DFT results

Q: What does GGA-PBEsol give for the point defect S_Sb in a sheet of SbSeO (1/10 substitution)?
A: The substitutional energy is 1.99 eV.

Task: estimate the r²SCAN result for the point defect Pd_Ni (site 5 of 5) in Mn4Fe3Ni5 [#8] (1/15 substitution) (remark: not the ground state).
Answer: substitutional energy -0.02 eV

Task: estimate the optB88-vdW result for SrMg6AlIn [#99].
Answer: calculated band-gap energy 0.00 eV

Task: estimate the r2SCAN+D3(BJ)-ATM result for imiterite (Ag2HgS2).
Answer: calculated minimum direct band gap 0.921 eV

Task: estimate the TASK result for Ga2Al3As2Sb3 [R3m].
Answer: hole eff. mass (directional harmonic avg.) 0.191 m_0

Task: estimate the LDA result for the point defect V_Ti[0] in TiCuSb [#139] (supercell size: 30 atoms, reference: pure elements) (remark: doubtful: it includes the strain energy of another functional's geometry).
Answer: formation energy E_f 0.81 eV

Task: estimate the GGA-PBEsol result for Zn4SeTe3 [#156].
Answer: compression modulus 53 GPa

Q: What does r2SCAN+SOC give for the point defect V_Ba[0] (next to 7 Ba and 1 Sr) in Ba8Sr2Ca [#2] (supercell size: 33 atoms, reference: pure elements) (remark: doubtful: it includes the strain energy of another functional's geometry)?
A: The formation energy E_f is 0.89 eV.

Task: estimate the GGA-PBEsol result for the (100) facet of MoIr8 [#139] (film thickness 16.3 Å).
Answer: vacuum work function 4.94 eV

Q: What does HSE06 give for the (100) facet of Li2EuGeS4 [#121] (film thickness 6.5 Å)?
A: The total magnetic moment per atom is 0.88 μ_B/atom.

Task: estimate the r²SCAN result for the (001) facet of YGeBi [#63] (film thickness 8.3 Å).
Answer: mean nearest-neighbour distance 2.846 angstrom, distance between the top and bottom atomic planes of the slab 6.714 angstrom and min. internuclear distance 2.478 angstrom

Task: estimate the MACE-MPA-0 (machine-learned potential) result for Pb4SnTe5 [I4/mmm].
Answer: lowest Γ-point phonon frequency excluding acoustic modes (imaginary reported as negative) -40.91 cm-1

Q: What does HSE06 give for the (11-20) facet of RbLiPdF6 [#149] (film thickness 5.2 Å)?
A: The γ_surf is 0.80 J m-2.

Task: estimate the GGA-PBEsol result for GdAlO3 [#74].
Answer: cell length a 5.225 angstrom, b-axis lattice constant 7.427 angstrom and c-axis length 5.278 angstrom

Task: estimate the GGA-PBEsol result for the point defect Mg_Au in TiAu2 [#139] (10% Mg-doped).
Answer: cell length a 3.415 angstrom, c-axis length 8.550 angstrom, average nearest-neighbor distance at the 10-coordinate dopant site 2.839 angstrom and per-atom volume change ΔV/V_0 1.067 %

Task: estimate the GGA-PBEsol result for the (110) facet of TiMnFePt [#216] (film thickness 8.5 Å) (remark: doubtful).
Answer: mean nearest-neighbour distance 2.504 angstrom, distance between the top and bottom atomic planes of the slab 6.552 angstrom and min. internuclear distance 2.397 angstrom

Q: What does GGA-PBEsol give for the (110) surface of CoPtCuAl5 [P4mm] (8.0 Å film)?
A: The γ_surf is 1.50 J m-2.

Q: What does r2SCAN+SOC give for the (100) surface of Nb5Sn [Cmmm] (6.9 Å film)?
A: The DOS within ~0.2 eV of E_F is 1.025 states/eV per atom.

Task: estimate the vdW-DF3-opt1 result for ε-Ti2N [P42/mnm].
Answer: DOS within ~0.4 eV of E_F 0.517 states/eV per atom

Task: estimate the SevenNet-l3i5 (machine-learned potential) result for CsAgTeCl6 [P312].
Answer: Hill-averaged shear modulus G_H 2.30 GPa, Young's modulus (Voigt–Reuss–Hill average) 6.35 GPa, elastic stiffness coefficient c11 16.79 GPa, elastic stiffness coefficient c12 10.89 GPa, elastic stiffness coefficient c13 5.74 GPa and elastic stiffness coefficient c33 8.22 GPa

Task: estimate the B3PW91 result for Al4GaB7P12 [P3m1] (far pair) (remark: doubtful: it includes the strain energy of another functional's geometry).
Answer: pair binding energy (negative = bound) -0.646 eV

Q: What does GGA-PBEsol give for the (11-20) surface of HgZn4S3Te2 [R3m] (4.1 Å film)?
A: The CBM depth below vacuum is 3.49 eV.

Q: What does MACE-MPA-0 (machine-learned potential) give for the point defect Ca_Ba[0] in BaCa3Pd [#107] (supercell size: 25 atoms, reference: pure elements)?
A: The formation energy E_f is -0.05 eV.

Task: estimate the r2SCAN+D3(BJ)-ATM result for the point defect Se_i[0] in HfZr4Se10 [#12] (supercell size: 30 atoms, reference: pure elements).
Answer: formation energy E_f 1.46 eV

Task: estimate the r2SCAN+D3(BJ) result for the (100) facet of KLi2F3 [#139] (film thickness 7.5 Å).
Answer: γ_surf 0.65 J m-2

Task: estimate the r²SCAN result for the (110) facet of MgZrPd2 [#225] (film thickness 4.6 Å).
Answer: DOS within ~0.2 eV of E_F 0.778 states/eV per atom

Task: estimate the PET-OMAD-S (machine-learned potential) result for Ba3Sr3Sn2Te8 [#6].
Answer: heat of formation -1.34 eV atom⁻¹

Q: What does HSE06 give for the (100) facet of SrCo2Ga5 [#71] (film thickness 5.9 Å)?
A: The vacuum work function is 3.80 eV.

Task: estimate the LDA result for a 2D sheet of Al2B4N5P [#146] (1 monolayer) (remark: doubtful).
Answer: CBM depth below vacuum 3.98 eV

Task: estimate the HSE06 result for the (010) facet of Y3Ru2Ge4 [#12] (film thickness 8.6 Å) (remark: doubtful: it includes the strain energy of another functional's geometry).
Answer: γ_surf 1.61 J m-2

Q: What does r²SCAN give for the (100) facet of BeZnGe2As4 [#82] (film thickness 8.3 Å)?
A: The γ_surf is 1.08 J m-2.

Q: What does SOGGA11 give for RbNa2Au3Bi2 [R-3m] (remark: doubtful: the gap is so narrow that the bands may be inverted)?
A: The hole eff. mass (directional harmonic avg.) is 0.112 m_0.